First-principles data

An O atom (bonded to 1 In and 2 Ga; 3.27 Å from the defect) at interstitial H (charge -1; as a hydroxyl; nearest metals Ga at 2.6 Å, Zn at 2.6 Å, Zn at 2.7 Å, In at 3.0 Å and Ga at 3.2 Å) in non-crystalline InGaZnO₄ was studied in DFT-r2SCAN (remark: such values missed their lab check; a learned potential made the glass; it may ionize in a larger cell; metals trap two of the electrons, and in HSE06 such forms are almost never as stable as charge +1; includes a lasting rearrangement of the glass), where its nuclear quadrupole coupling constant C_Q of ¹⁷O equals 4.57 MHz and its quadrupolar asymmetry parameter η_Q equals 0.26.